Compound & Symmetry & Case & Functional & Remark & WF [eV] \\
\hline
HfZr2N (hafnium zirconium nitride) & Cmc21 & (100) surface, 4.8 Å thick layer & r2SCAN meta-GGA & - & 3.22 \\
LaCu2 & - & (110) film, about 13 Å thick, with Ag for the outermost Cu & vdW-DF-cx & - & 3.12 \\
XA-type AlFeMn2 & - & (110) surface, 6.0 Å thick layer & DFT (PBEsol) & doubtful & 4.90 \\
Ti2RhC (titanium rhodium carbide) & R-3m & (11-20) surface, 7.4 Å thick layer & DFT (PBEsol) & - & 3.62 \\
TaV5C4 (tantalum vanadium carbide) & C2/m & (100) surface, 12.3 Å thick layer & HSE06 hybrid DFT & - & 4.44 \\
CaS2O6 & - & substitutional Na on the Ca site in a sheet, substitution level 1/4 & r2SCAN+D3(BJ) & - & 8.15 \\
SrPtAl2Si (strontium platinum aluminum silicide) & I4mm & (100) surface, 8.4 Å thick layer & DFT (PBEsol) & - & 3.87 \\
intermetallic VRu3 & P63/mmc & (10-10) surface, 9.3 Å thick layer & HISS & - & 4.50 \\
tetragonal Al3PdCe & - & (100) surface, 4.3 Å thick layer & r2SCAN meta-GGA & - & 4.21 \\
intermetallic TiMnIrZn & - & (110) film, around 8 angstroms thick, outermost titanium swapped out for tantalum & HISS & doubtful & 4.76 \\
WMoS2Te2 & - & Cl substituting for S (next to 1 Mo and 2 W) in a sheet, 1 in 12 & DFT (PBEsol) & doubtful & 3.26 \\
intermetallic CoPt2Cu & - & (110) film, slab thickness of about 8 Å & HSE06 hybrid DFT & - & 4.97 \\
Ta2ReS5Se & Cm & sheet, 2 layers & DFT-LDA & doubtful & 6.12 \\
CuAl4 & R-3m & (0001) surface, 11.1 Å film & DFT-LDA & - & 3.89 \\
SrCrNiP2 & I-4m2 & (100) surface, 3.8 Å film & r2SCAN meta-GGA & doubtful & 4.33 \\
Mg2LaPt & Cmcm & (010) surface, 5.2 Å film & r2SCAN+SOC & - & 2.71 \\
intermetallic Y5Sc4Rh4 & I4/m & (101) surface, 11.8 Å thick layer & r2SCAN+rVV10+SOC & - & 3.15 \\
WGeAs & C2/m & (010) surface, 4.9 Å thick layer & HISS & doubtful & 4.86 \\
PdBaGeSi2 & I4mm & (100) surface, 8.8 Å thick layer & HSE06 hybrid DFT & - & 3.64 \\
intermetallic Pt4Cu5Al & P-1 & (001) surface, 11.5 Å thick layer & DFT (PBEsol) & - & 5.12 \\
intermetallic YPd2Ga & - & (100) film, around 7 angstroms thick, outermost gallium swapped out for indium & HISS & - & 4.35 \\
intermetallic MgTi2Mo & P4/mmm & (110) surface, 11.4 Å thick layer & r2SCAN+rVV10 & - & 4.36 \\
L21 AlCu2Ti & - & (110) surface, 8.4 Å thick layer & r2SCAN meta-GGA & - & 4.62 \\
intermetallic NbPd2Al3 & P4/mmm & (101) surface, 5.6 Å thick layer & r2SCAN+SOC & - & 4.47 \\